Sn7SSe5Te (space group R3m)
functional: r2SCAN
ρ: 5.852 g/cm^3
avg. NN distance rNN: 2.892 Å
a-axis lattice constant: 4.255 Å
unit-cell parameter c: 75.22 Å
average distance from the Sn site to its first coordination shell: 3.029 Å

WReSe4 (space group P-3m1)
functional: rev-vdW-DF2
ρ: 9.332 g/cm^3
avg. NN distance rNN: 2.538 Å
a-axis lattice constant: 3.300 Å
unit-cell parameter c: 25.89 Å
average distance from the Se site to its 3 nearest neighbors: 2.541 Å

MgCdSe2 (space group R-3m)
functional: r2SCAN
ρ: 5.613 g/cm^3
avg. NN distance rNN: 2.773 Å
a-axis lattice constant: 3.950 Å
unit-cell parameter c: 19.35 Å
closest interatomic contact involving cadmium: 2.835 Å

SnZn2Ni4Fe (space group P4/mmm)
functional: PBEsol
remark: not the ground state
ρ: 9.118 g/cm^3
avg. NN distance rNN: 2.486 Å
a-axis lattice constant: 3.993 Å
average distance from the Ni site to its 14 nearest neighbors: 2.690 Å